Calculated properties

crystal  symmetry  theory  remark  alloy formation enthalpy from the C2/m parent compounds TiW4 and TaW4 [meV/atom]
TaTiW8  P-1  LDA (VWN)  doubtful: it includes the strain energy of another functional's geometry  -4.428